Q: What does r2SCAN+rVV10 give for Sr2BiBr in No. 141?
A: The net moment is 0.0 μB per atom.